Compound & System & Functional & Remark & Base-10 logarithm of the rate constant in s⁻¹ at 200 °C & Base-10 logarithm of the rate constant in s⁻¹ at 300 °C & Base-10 logarithm of the rate constant in s⁻¹ at 400 °C \\
\hline
outward diffusion of B at the Ru(10-11) surface & 1.5 B atoms/nm², from its most stable site 2.15 to 4.3 Å deep to that up to 2.15 Å deep & rev-vdW-DF2 + harmonic transition-state theory & not checked against measurements & -4.3 & -1.3 & 0.9 \\